Calculated properties

compound, symmetry, case, method, remark, formation energy from the elements [eV atom⁻¹]
Sc4SeTe5, Imm2, -, PBEsol, -, -1.00
NbPt, P2/m, -, LDA, doubtful: it includes the strain energy of another functional's geometry, -0.69
Ti2V6SiGe3, C2, -, r2SCAN, doubtful: it includes the strain energy of another functional's geometry, -0.36
VCu3, P6_3/mmc, -, r2SCAN, -, 0.13
RbAuF6, R-3m, -, HSE06, doubtful: two programs disagree under PBEsol, -1.51
Pb4Zr3O10, I4/mmm, -, LDA, doubtful: it includes the strain energy of another functional's geometry, -2.64
Mn3In2Si, Cmmm, -, OFR2, doubtful: it includes the strain energy of another functional's geometry, 0.05
LuAl2, P6/mmm, -, HSE06, -, -0.51
MoTiSe3Te, Cm, -, HSE06, doubtful: it includes the strain energy of another functional's geometry, -0.72
Hf4CN2, P1, "P1 ordered phase, 25% dissimilar pairs", PBEsol, -, -1.38
MgPb4SSe4, I4/m, -, HSE06, -, -0.73
TiPtSi, P-62m, -, PBEsol, -, -1.03
Ti8MoWRh6, I4/mmm, -, MACE-MPA-0 (machine-learned potential), -, -0.62
NiPt4Al5, P3m1, -, LDA, doubtful: it includes the strain energy of another functional's geometry, -0.48
LaAu4Zn3, P4/mmm, -, r2SCAN, -, -0.43
ScInTa2O8, P2, -, TPSS, doubtful: it includes the strain energy of another functional's geometry, -2.79
CuAuSn6, R-3, -, SevenNet-l3i5 (machine-learned potential), -, 0.00
ZrGe, P63/mmc, started as wurtzite, PET-OMAD-S (machine-learned potential), -, -0.32
Mo2Ti2S3Te5, P3m1, -, r2SCAN, doubtful: it includes the strain energy of another functional's geometry, -0.68
Pt2Ge3, P-3m1, -, WC, doubtful: it includes the strain energy of another functional's geometry, -0.26
TiNi5, F-43m, -, r2SCAN, -, -0.20
In2Al6As7P, P3m1, -, PET-OMat-S (machine-learned potential), -, -0.41
Co4Pd3, R-3m, -, r2SCAN, -, 0.06
Lu6CN2, C2/m, -, PBEsol, -, -0.95
YZn2Ga6, P6/mmm, -, PET-OMat-S (machine-learned potential), -, -0.11
La3RhPd2Ga3, P-62m, -, LAK, doubtful: it includes the strain energy of another functional's geometry, -0.83
LaCuAuSn2, I-4m2, -, r²SCAN+SOC, -, -0.55
Pd4Ni3Sn2, C2/m, -, r2SCAN, doubtful: it includes the strain energy of another functional's geometry, -0.25
CaLa2HfO6, R-3, -, AM05, doubtful: it includes the strain energy of another functional's geometry, -3.34
Zr5As4, P6_3/mcm, -, PBEsol, -, -1.09
ZrTiN2, C2, -, PBEsol, -, -1.87
BaIrGa2, Cmmm, -, r2SCAN, -, -0.49